Calculated properties

- C$_{10}$H$_{10}$O$_{5}$Pb (P$\bar{1}$): r2SCAN+rVV10 hole density of states mass 2.4 m_e, effective density of valence states at 300 K 9.2e+19 per cm³, distance to the next valence band 0.21 eV
- Hg$_{2}$TeO$_{4}$ (C2/c): r2SCAN+rVV10 hole density of states mass 2.4 m_e, effective density of valence states at 300 K 9e+19 per cm³, distance to the next valence band 0.89 eV
- C6H6NNaO3S (P21/c): r2SCAN+rVV10 hole density of states mass 10 m_e, effective density of valence states at 300 K 8.4e+20 per cm³, distance to the next valence band 0.00 eV
- C3H3AgN2O3S (P2_1/c, monoclinic): r2SCAN+rVV10 hole density of states mass 15 m_e, effective density of valence states at 300 K 1.4e+21 per cm³, distance to the next valence band 0.00 eV
- C3H3CuN2 (P21/c): r2SCAN+rVV10 hole density of states mass 11 m_e, effective density of valence states at 300 K 8.9e+20 per cm³, distance to the next valence band 0.00 eV
- CaOBr$_{2}$ (Cm): DFT (r2SCAN) hole density of states mass 2.0 m_e, effective density of valence states at 300 K 7.1e+19 per cm³, distance to the next valence band 0.19 eV
- RhAuCl$_{4}$ (C2/c): r2SCAN+rVV10 hole density of states mass 13 m_e, effective density of valence states at 300 K 1.2e+21 per cm³, distance to the next valence band 0.00 eV
- chalcostibite-type CuSbSe$_{2}$: r2SCAN+rVV10 hole density of states mass 3.1 m_e, effective density of valence states at 300 K 1.4e+20 per cm³, distance to the next valence band 0.00 eV
- PtPS (Pbcn): r2SCAN+rVV10 hole density of states mass 2.9 m_e, effective density of valence states at 300 K 1.2e+20 per cm³, distance to the next valence band 0.00 eV
- SmB6O8[B(OH)3](OH)5 (P-1): r2SCAN+rVV10 hole density of states mass 9.4 m_e, effective density of valence states at 300 K 7.2e+20 per cm³, distance to the next valence band 0.02 eV
- NaSbBr4 (C2): r2SCAN+rVV10 hole density of states mass 7.0 m_e, effective density of valence states at 300 K 4.6e+20 per cm³, distance to the next valence band 0.62 eV
- Ta$_{2}$CoS$_{6}$ (C2/m): r2SCAN+rVV10 hole density of states mass 4.0 m_e, effective density of valence states at 300 K 2e+20 per cm³, distance to the next valence band of its spin 0.16 eV
- ordered Sn$_{0.75}$Ge$_{0.25}$S (Pm): r2SCAN+rVV10 hole density of states mass 0.94 m_e, effective density of valence states at 300 K 2.3e+19 per cm³, distance to the next valence band 0.28 eV
- UInBr$_{6}$ (C2/m): r2SCAN+rVV10 hole density of states mass 3.0 m_e, effective density of valence states at 300 K 1.3e+20 per cm³, distance to the next valence band of its spin 0.23 eV
- CdAgCl$_{4}$ (P2$_{1}$/c): r2SCAN+rVV10 hole density of states mass 6.7 m_e, effective density of valence states at 300 K 4.4e+20 per cm³, distance to the next valence band of its spin 0.00 eV
- CdN$_{4}$H$_{12}$B$_{6}$O$_{10}$ (Fdd2): r2SCAN+rVV10 hole density of states mass 3.8 m_e, effective density of valence states at 300 K 1.8e+20 per cm³, distance to the next valence band 0.00 eV
- ordered ZnI$_{1.5}$Br$_{0.5}$ (Pmm2): r2SCAN+rVV10 hole density of states mass 4.6 m_e, effective density of valence states at 300 K 2.5e+20 per cm³, distance to the next valence band 0.08 eV
- CaNpBr6 (C2/m): r2SCAN+rVV10 hole density of states mass 12 m_e, effective density of valence states at 300 K 1e+21 per cm³, distance to the next valence band of its spin 0.00 eV
- CoBrF (C2/m): r2SCAN+U+rVV10 hole density of states mass 2.9 m_e, effective density of valence states at 300 K 1.3e+20 per cm³, distance to the next valence band of its spin 0.13 eV
- KH$_{7}$C$_{3}$O$_{3}$ (C2/m): r2SCAN+rVV10 hole density of states mass 3.0 m_e, effective density of valence states at 300 K 1.3e+20 per cm³, distance to the next valence band 0.03 eV
- ThS$_{3}$ (P2$_{1}$/m): r2SCAN+rVV10 hole density of states mass 4.2 m_e, effective density of valence states at 300 K 2.2e+20 per cm³, distance to the next valence band 0.05 eV
- C$_{9}$H$_{10}$EuNO$_{12}$ (P$\bar{1}$): r2SCAN+rVV10 hole density of states mass 12 m_e, effective density of valence states at 300 K 1e+21 per cm³, distance to the next valence band of its spin 0.00 eV, distance to the valence top of the other spin 0.08 eV
- BiSbS$_{3}$ (Pnma): r2SCAN+rVV10 hole density of states mass 2.9 m_e, effective density of valence states at 300 K 1.2e+20 per cm³, distance to the next valence band 0.00 eV
- C$_{8}$H$_{10}$Cd$_{2}$N$_{4}$O$_{10}$S (P$\bar{1}$): r2SCAN+rVV10 hole density of states mass 12 m_e, effective density of valence states at 300 K 1e+21 per cm³, distance to the next valence band 0.00 eV
- C$_{20}$H$_{12}$Ag$_{2}$O$_{4}$ (C2/c): r2SCAN+rVV10 hole density of states mass 3.6 m_e, effective density of valence states at 300 K 1.7e+20 per cm³, distance to the next valence band 0.34 eV
- ordered CuI$_{0.5}$Cl$_{1.5}$ (Pm): r2SCAN+rVV10 hole density of states mass 5.6 m_e, effective density of valence states at 300 K 3.3e+20 per cm³, distance to the next valence band of its spin 0.02 eV
- TcCuCl$_{6}$ (C2/m): r2SCAN+rVV10 hole density of states mass 3.5 m_e, effective density of valence states at 300 K 1.6e+20 per cm³, distance to the next valence band of its spin 0.25 eV
- Ga$_{2}$CdBr$_{2}$Cl$_{2}$ (C2/m): r2SCAN+rVV10 hole density of states mass 4.4 m_e, effective density of valence states at 300 K 2.4e+20 per cm³, distance to the next valence band 0.13 eV
- Tc$_{2}$Br$_{3}$F$_{3}$ (P2/c): r2SCAN+rVV10 hole density of states mass 13 m_e, effective density of valence states at 300 K 1.1e+21 per cm³, distance to the next valence band of its spin 0.00 eV
- YAsS$_{4}$ (P$\bar{1}$): r2SCAN+rVV10 hole density of states mass 3.6 m_e, effective density of valence states at 300 K 1.7e+20 per cm³, distance to the next valence band 0.11 eV
- Zn2IBr3 (Pmm2): r2SCAN+rVV10 hole density of states mass 2.4 m_e, effective density of valence states at 300 K 9.5e+19 per cm³, distance to the next valence band 1.25 eV
- HoSI (Pmmn): r2SCAN+rVV10 hole density of states mass 1.9 m_e, effective density of valence states at 300 K 6.6e+19 per cm³, distance to the next valence band 0.00 eV